At the r2SCAN+rVV10 level, a chlorine-on-carbon substitution (Cl_C) (site 1 of 2) in Ti5C4O in R-3m (1 out of 16) shows a ΔE_sub of 1.17 eV.

At the optB86b-vdW level, the (010) surface plane of LaYCo2 in Amm2 (thickness t = 8.0 Å) (remark: doubtful: it includes the strain energy of another functional's geometry) shows a surface energy per unit area of 1.41 J/m^2.

At the DFT-LDA level, AuIn6Bi2 in P2/m (remark: doubtful: it includes the strain energy of another functional's geometry) shows an enthalpy of formation of 0.00 eV/atom.

At the r²SCAN level, the (10-10) surface plane of Au5CuSn6 in P-31m (thickness t = 19.3 Å) shows a surface energy per unit area of 0.69 J/m^2.

According to r²SCAN, a copper-on-nickel substitution (Cu_Ni) in LaRhNiSi2 in I-4m2 (1 out of 5) has a ΔE_sub of 0.54 eV.

According to AM05, RbLiSnCl6 in P312 has an average volume per atom of 31.3 A^3/atom.

At the WC level, the (110) surface plane of CoAgCu4 in P4mm (thickness t = 3.7 Å) shows a density of states within about 0.2 eV of the Fermi energy of 0.554 states/eV per atom and a max. atomic spin moment ms of 1.881 μB.

At the HSE level, neutral oxygen in an interstitial position (O_i) in La2H5 in I41/amd (supercell of 28 atoms) (remark: doubtful: the average over energy may be far from the value at the Fermi level itself, and can even change the other way) shows a density of states within about 0.4 eV of the Fermi energy of 0.092 states/eV per atom.

According to HSE06+D3, a free-standing 2D crystal of LiTlCl4 in C2/m (thickness of 2 layers) has a calculated E_gap of 3.55 eV.

According to DD-RSH-CAM, a neutral selenium-on-magnesium antisite (Se_Mg) (site 1 of 3) in Mg3S2Se in Cc (supercell of 48 atoms) has a calculated max. energy gap near EF of 3.342 eV and a calculated E_LUMO − E_HOMO of 3.342 eV.

According to GGA-PBEsol, the (100) surface of Ir2Co4Pt in Imm2 (3.9 Å film) has a surface energy per unit area of 2.88 J/m^2.

According to BLYP, the (10-10) surface plane of MgLaCu2 in P63/mmc (thickness t = 11.9 Å) has a work function φ of 2.78 eV.

At the GGA-PBEsol level, ScIn3Si4O14 in R-3m (remark: doubtful: the cell and its end members may not have kept one structure) shows a formation energy referenced to the Fd-3m phases of In2Si2O7 and Sc2Si2O7 of 8.001 meV per atom.

At the GGA-PBEsol level, neutral oxygen in an interstitial position (O_i) in Zr3Ta5C8 in Cm (supercell of 48 atoms) shows a density of states within about 0.4 eV of the Fermi energy of 0.273 states/eV per atom.

According to HSE, Cu8TeSe3S4 in P1 has a density of states within about 0.4 eV of the Fermi energy of 0.079 states/eV per atom.

At the r²SCAN level, gallium(III) oxide (Ga2O3) in P63/mmc shows a lattice parameter a of 3.156 Å and a c-axis length of 11.90 Å.